DFT results

HSE predicts that cubic NaPbCoH$_6$ [F$\bar{4}$3m, #216] has a formation energy of -0.04 eV per atom.
GGA-PBEsol gives tetragonal Hg$_2$MgSTe$_2$ [I$\bar{4}$m2, #119] a formation energy of -0.34 eV per atom.
rVV10 gives monoclinic C$_6$H$_2$Cl$_2$Te$_4$ [P2$_1$/c, #14] a formation energy of 0.28 eV per atom.
r²SCAN gives tetragonal K$_3$Tl$_2$AuO$_2$Te [P$\bar{4}$m2, #115] a formation energy of -0.89 eV per atom.
HSE gives Ti2FeIr2CoAl2 [P-4m2] a formation energy of -0.92 eV per atom.
SevenNet-0 (machine-learned potential) gives trigonal Cd$_3$Se$_2$Te [P3m1, #156] a formation energy of -0.57 eV per atom.
mBEEF predicts that tetragonal Na$_3$NiO$_2$ [P4$_2$/mnm, #136] has a formation energy of -1.25 eV per atom.
optB86b-vdW predicts that ZnGaSnBi3 [Imm2] (remark: doubtful: it includes the strain energy of another functional's geometry) has a formation energy of 0.11 eV per atom.
r²SCAN gives orthorhombic ZrSc$_5$AlAs$_2$ [Amm2, #38] a formation energy of -0.81 eV per atom.
GGA-PBEsol predicts that rhombohedral Sc$_4$SeTe$_2$ [R$\bar{3}$m, #166] has a formation energy of -1.08 eV per atom.
PET-OMat-S (machine-learned potential) predicts that CaLaYCu6 [P6/mmm] has a formation energy of -0.19 eV per atom.
r²SCAN gives tetragonal Y$_2$Pt$_4$ZnAl$_3$ [P$\bar{4}$m2, #115] a formation energy of -1.14 eV per atom.